Simulation summary

[GGA-PBEsol] Ba8Ir4Cu3Au in R3m: V/N = 34.3 Å^3/atom
[r²SCAN] Ga3N2P in P31m: V/N = 14.1 Å^3/atom